First-principles data

At the LDA level, Heusler HfPd2Sn [Fm-3m] shows an electronic density of states near the Fermi level (within about 0.2 eV) of 0.411 states/eV per atom and a ⟨v_F⟩ of 5.290 10⁵ m/s. According to HSE06, a neutral Al self-interstitial (Al_i) in CaRhAl11 [P-1] (calculated in a cell of 26 atoms) has an electronic density of states near the Fermi level (within about 0.4 eV) of 0.330 states/eV per atom.